Computed values

r2SCAN+rVV10 predicts that Br8 Cs4 Na1 Rb3 (R3̄m) has a volume of 41.6 Å³/atom.
r2SCAN with spin–orbit coupling gives Br1 Rh1 S1 (C2/m) a valence spin splitting of 0.00 meV, a valence spin splitting coefficient α of 0.00 eV Å, a conduction spin splitting of 0.00 meV and a conduction spin splitting coefficient α of 0.00 eV Å.